formula; case; theory; remark; min E_seg vs. substitutional solute in bulk Mo (E_seg < 0: segregation favored) [eV]
Li at the Σ9 (114)[1-10] symmetric tilt grain boundary in bcc Mo; one solute atom per 0.84 nm²; r2SCAN meta-GGA; this method missed its lab check; -0.72